HSE06 run on C16H14Cl2N4OZn (P-1, No. 2) finished: calculated energy gap = 4.47 eV
r2SCAN+U run on barium titanium oxide Ba2Ti6O13 (C2/m, No. 12) finished: compression modulus = 137 GPa